Computed values

monoclinic HgMoO4 (mercuric molybdate) in C2/c by r²SCAN -> ε_inf 4.95, wavenumber of the lowest optical phonon at the Γ point 64 1/cm, frequency of the highest optical mode at the Γ point (LO–TO splitting included) 960 1/cm